Simulation summary

With r²SCAN+rVV10, we obtain for (111)-oriented polar orthorhombic Hf0.5Zr0.5O2 (space group Pca2_1) between short-circuited (0001)-oriented ruthenium electrodes (6 cation planes thick, ordered alloy, hcp Ru strained to fit the film, abrupt single-domain model, polarization counted from cubic fluorite, with W in place of all the outermost cations and 1 O added for each outermost cation at its top interface, polarized toward the top interface) (remark: not checked against measurements; the film became distorted at an interface) a P_⊥ (E = 0, mid-film structure, vs. cubic fluorite) of 26.1 μC cm⁻², an electric displacement field at the center of the film of 24.8 μC cm⁻², a strain normal to the interface at the film's mid-thickness, taking bulk with the same in-plane lattice as zero of 0.2 % and a mean out-of-plane polar cation–anion displacement δ_z in the bulk crystal of 0.17 Å.
Calculations on an isolated slab with 8 metal-atom layers built from bulk P21/c ZrO2 in the (110) orientation (with 3 × (O added as a peroxide) on each face per 39 Å² cell) with r²SCAN+rVV10 (remark: not checked against measurements) yield a σ_surf along the 5.29 Å cell vector (tension-positive convention) of -3.10 N/m, a surface stress τ transverse to the 5.29 Å unit-cell edge (τ > 0 tensile) of -1.40 N/m and an abs. shear surface stress (along the 5.29 Å cell axis) of 0.40 N/m.